Calculated properties

r2SCAN+rVV10 run on germanium ditelluride (GeTe₂) (space group P4₂/nmc, No. 137) finished: magnetic moment per atom = 0.00 μ_B/atom
DFT-r2SCAN run on Ta₂WRh (space group Fm3̄m, No. 225) finished: average energy of the filled Rh d states = -3.79 eV
DFT-PBE run on La₄MgMn₄I (space group P4/m, No. 83) finished: volume per atom = 26.0 Å^3/atom
r2SCAN+rVV10 run on Rb2AgTaS4 (space group Fddd) finished: energy relative to the most stable decomposition products = -10 meV per atom
DFT-r2SCAN run on Lu₃GaN (space group Pm3̄m, No. 221) finished: formation enthalpy = -1.11 eV per atom
DFT-r2SCAN run on Ca₃La₄Cr₂N₈ (space group C2/m, No. 12) finished: magnetic moment per atom = 0.00 μ_B/atom
DFT-r2SCAN run on LiCoF₄ (space group I4₁md, No. 109) finished: density = 3.74 g cm⁻³, energy relative to the most stable decomposition products = 22 meV per atom, cohesive energy = 4.14 eV per atom
DFT-r2SCAN run on GdCo2Be2 (space group I4/mmm) finished: formation enthalpy = -0.03 eV per atom